{"compound": "V₆AlP", "space_group": "Pm3̄, #200", "method": "SevenNet-l3i5 (machine-learned potential)", "bulk modulus B [GPa]": 178}
{"compound": "Sr₄RuFeO₈", "space_group": "Cmmm, #65", "method": "PBE+U", "net magnetization [μB/atom]": 0.00}